compound; space group; system; theory; remark; CQ(⁹⁵Mo) [MHz]
C; Fd-3m; Mo_C defect, charge +1, spin 1/2, about C2v symmetry, nucleus: Mo with 12 C at 1.85 to 2.57 Å, part of the defect and with the most spin; r²SCAN on HSE06 geometries; not checked against measurements; -4.95
rutile TiO2; -; Mo_Ti defect, charge -1, spin 3/2, about D2h symmetry, nucleus: Mo with 6 O at 2.05 to 2.06 Å, part of the defect and with the most spin; r²SCAN on HSE06 geometries; not checked against measurements; -2.04